With ωB97M-V//r2SCAN+rVV10, we obtain for SiMe3Cl adsorbed on GaN(0001), with H on three in four of the top Ga atoms (coverage 0.95 per nm², reacted: split into SiC3H9 (on H) and Cl (on Ga), 1 Si-Cl bond opened) (remark: not checked against measurements; the slab has an unscreened polarization field; other products may be lower) a reaction energy for chemisorption from the gas, with reaction at the surface (negative = exothermic) of -1.34 eV.